DFT results

| formula | symmetry | case | theory | remark | result |
|---|---|---|---|---|---|
| amorphous gallium zinc oxide with an atomic Ga:Zn ratio of 2:1 | - | Zn atom (bonded to 5 O; to 4 O without the defect; 3.92 Å from the defect) at an O vacancy with one H 2.0 Å away (charge -1; as H on metal; the missing O was bonded to 2 Ga and 2 Zn; the metals nearest to the vacant site are Ga at 1.5 Å, Zn at 1.6 Å, Ga at 2.0 Å, Zn at 2.7 Å and Zn at 2.8 Å) | LAK on r2SCAN geometries | such values missed their lab check; a learned potential made the glass; metals trap two of the electrons | ⁶⁷Zn quadrupolar coupling constant C_Q 25.8 MHz |
| zinc blende GaSb | No. 216 | Pt_Ga defect | DD-RSH-CAM | - | nearest-neighbor Pt-Sb distance (charge state 0) 2.54 Å; Pt displacement from the ideal lattice site, charge state 0 0.11 Å; nearest-neighbor Pt-Sb distance (charge state -1) 2.54 Å; Pt displacement from the ideal lattice site, charge state -1 0.05 Å; nearest-neighbor Pt-Sb distance (charge state -2) 2.53 Å; Pt displacement from the ideal lattice site, charge state -2 0.04 Å |
| H-covered Ir(111) at a coverage of 15.7 H atoms/nm², starting from the clean surface | - | reaction 1/2 H2(g) → H(surface), 0.76 nm² cell | rev-vdW-DF2//r2SCAN+rVV10 | r2SCAN+rVV10 missed its lab check | average ΔE of reaction over the coverage range from zero to the present coverage -0.45 eV; avg. reaction energy, initial coverage 11.8 nm⁻², final coverage as stated -0.43 eV |
| 4H-SiC | P63mc | S on C's site next to interstitial N, in its lowest form at each charge | HSE | not checked against measurements | relaxation volume at charge -1, Fermi level at the top of the valence band 20.7 Å³; relaxation volume in charge state -1 with the Fermi level at the conduction band minimum 20.3 Å³; strain derivative of the defect formation energy, dE_f/dε, for biaxial tension in the (001) plane, q = -1, EF at the VBM -470 meV/%; strain derivative of the defect formation energy for uniaxial stress along [100] (tensile strain positive), charge state -1, EF at the VBM, minimum over defect orientations -194 meV/%; formation energy change per unit tensile strain under [100] uniaxial stress, highest value over orientations, q = -1, EF at the valence band maximum -170 meV/% |
| 2×1-reconstructed Ge(001), otherwise H-terminated | - | reaction SnH3* + H* → SnH2* + H2(g) (elimination from an adsorbed fragment; the group's H leaves with the other site's H) at neighbouring atoms of two dimers in one row (Ge-SnH3 and Ge-H), 2.56 nm² cell | HSE06-D3(BJ)//r2SCAN+rVV10 | not checked against measurements | Ea 1.78 eV; reverse barrier height with respect to the products in their adsorbed state 1.33 eV |
| bare C54-TiSi2(001) | - | recoil ejection of Ti from the surface, kick along the outward normal to the Ti atom, which has 2 Ti-Ti and 8 Ti-Si bonds to the surface and lies 0.07 Å below the highest atom, 1.57 nm² cell at 0 K, one trajectory after a recoil of 7.239 eV | r2SCAN molecular dynamics | - | change in potential energy ΔU at t = 103.02 fs 6.02 eV; change in potential energy ΔU at t = 130.84 fs 6.11 eV |
| ScF3(100) at its sixfold site | - | reaction Sc(OCH3)2* + F* → Sc vacancy + ScF(OCH3)2(g) at a top Sc atom (originally bonded to 6 F), 1.62 nm² cell | HSE06-D3(BJ)//r2SCAN+rVV10 | not checked against measurements; includes a rearrangement of the surface; the vacancy's form may be peculiar to r2SCAN+rVV10 | energy required for desorption of the etch product 5.16 eV |
| reaction MoCp(CO)2(NO)* → MoCp(CO)(NO)* + CO* on Mo(110) precovered with 9.1 NH per nm² | - | 1.75 nm² cell | harmonic transition-state theory on optB88-vdW//rev-vdW-DF2 | the same calculation in rev-vdW-DF2 missed its lab check on clean surfaces' barriers; the layer has a lower arrangement that the search missed; the barrier may be too high, as the path starts above the reactants' lowest state; may be too fast, as any rise to the separated fragments isn't counted | log₁₀ of the forward rate constant kf (s⁻¹) at 200 °C 0.0; log₁₀ of the forward rate constant kf (s⁻¹) at 300 °C 2.4; log₁₀ of the forward rate constant kf (s⁻¹) at 400 °C 4.1; log10 γ (reaction probability per gas-phase collision with the surface, no blocking by the layer, 300 °C) 0.0 |
| RhSi | No. 62 | vacancy-assisted Ti migration, on Rh's site, paired with a vacancy of Rh, axes b < a < c | optB86b-vdW on r2SCAN geometries | the same calculation in r2SCAN missed its lab check; an upper bound | Q at fixed vacancy concentration 2.66 eV |
| hydrogen-passivated Si(100)-2×1 surface with one H bonded to each dimer Si atom | - | reaction Si-H* + SiH2(NMe2)2 → Si-SiH2(NMe2)* + HNMe2 (ligand exchange on a hydrogen-ended surface), 1.18 nm² cell | r2SCAN+rVV10 | - | outward dipole change Δμ per cell (TS − initial surface) 1.10 e Å; Hirshfeld net atomic charge of the reacting hydrogen in the activated complex 0.08 e; Hirshfeld net atomic charge of the reacting nitrogen in the activated complex -0.05 e; Δμz per cell (z outward, surface after the step minus surface before, any gaseous product removed) 0.17 e Å |
| amorphous indium gallium oxide with an atomic In:Ga ratio of 2:1 | - | In atom (bonded to 6 O; 3.98 Å from the defect) at an O vacancy (charge +2; the missing O was bonded to 3 In and 1 Ga; nearest metals Ga at 1.8 Å, In at 2.1 Å, In at 2.1 Å, In at 2.6 Å and Ga at 3.8 Å) | r²SCAN | such values missed their lab check, which had only other elements; a learned potential made the glass; includes a lasting rearrangement of the glass; the sign means little, as η is near 1 | ¹¹⁵In quadrupole coupling C_Q (eQV_zz/h) -270 MHz; asymmetry ηQ of the quadrupole coupling tensor 0.92 |
| Ta2N | No. 164 | freestanding 0.98-nm-thick (0001)-oriented thin film, 6 atomic layers, both faces Ta-terminated and cut 1.26 Å above the next N layer, 300 K, current along [11-20], by projection on atomic spheres | r²SCAN | - | proportion of the total ballistic conductance G_bal in atomic plane 1 from the top (a plane of tantalum) 22.3 %; proportion of the total ballistic conductance G_bal in atomic plane 2 from the top (a plane of nitrogen) 5.4 %; proportion of the total ballistic conductance G_bal in atomic plane 3 from the top (a plane of tantalum) 22.4 %; proportion of the total ballistic conductance G_bal in atomic plane 4 from the top (a plane of tantalum) 22.3 %; proportion of the total ballistic conductance G_bal in atomic plane 5 from the top (a plane of nitrogen) 5.4 %; proportion of the total ballistic conductance G_bal in atomic plane 6 from the top (a plane of tantalum) 22.2 % |
| clean (-111) face of HfO2 in the monoclinic phase | - | surface Hf atom (bonded to 6 O, and to N of the adsorbate; 1.3 Å below the adsorbate-free surface's top heavy atom) beside intact adsorbed NMe3, coverage 0.76 per nm² | PBEsol ΔSCF on r2SCAN+rVV10 geometries | its lab check passed, but had no case like this; less sure for a transition metal in a compound | ΔEB(Hf 4f7/2) relative to the substrate line 0.05 eV |
| reaction Al(N(CH3)2)* → Al* + N(CH3)2* on Al/Rh-terminated RhAl(110) precovered with 4.0 Cl per nm² | - | 1.01 nm² cell | r2SCAN+rVV10//rev-vdW-DF2 | this method puts whole depositions too far uphill; the layer rearranges into a higher form than its reference, and a lower one may exist; an adsorbed state may be short-lived | ΔE of reaction with adsorbates at infinite separation 1.61 eV |
| MgZn3Se4 | No. 215 | Mo_i defect, an ordered alloy | r²SCAN | the spin is unsure; a lower state may be missing | no. of unpaired e⁻ (charge +3) 3; no. of unpaired e⁻ (charge +2) 2; no. of unpaired e⁻ (charge +1) 1; Mo local moment for q = +3 (PAW sphere) 2.45 μB; Mo local moment for q = +2 (PAW sphere) 1.61 μB; Mo local moment for q = +1 (PAW sphere) 0.81 μB |
| Al(CH3O)I2* → Al(CH3O)I* + I* step on Al-terminated D0₂₃-ZrAl3(110) | - | - | harmonic transition-state theory on optB88-vdW//rev-vdW-DF2 | the same calculation in rev-vdW-DF2 missed its lab check on barriers | log₁₀ of the forward rate constant kf (s⁻¹) at 200 °C 11.8; log₁₀ of the forward rate constant kf (s⁻¹) at 300 °C 11.9; log₁₀ of the forward rate constant kf (s⁻¹) at 400 °C 12.0; log10 of the site-normalized backward rate constant in s⁻¹ at unit coverages, 300 °C 11.9; reactive sticking coefficient at 300 °C (log10) 0.0 |